Crystal, Case, Method, Intrinsic atomic orbital charge on Fe [e], Mean intrinsic atomic orbital charge per oxalate ligand [e], Spin population on Fe
Fe(C2O4)3³⁻ (aq), "distorted octahedral, sextet, ligand bound by 6 carboxyl O; ligand, in any protonation state: oxalate", ωB97M-V/SMD//B3LYP-D4 with no outer waters, 1.90, -1.63, 4.31